Simulation summary

Crystal  Space group  Method  Result
W2La2O9  #2  hybrid DFT (HSE06)  theoretical minimum vertical gap between the valence and conduction bands 4.51 eV; theoretical band gap with SOC 4.49 eV
WInO4  #65  r2SCAN+rVV10  theoretical minimum vertical gap between the valence and conduction bands 1.07 eV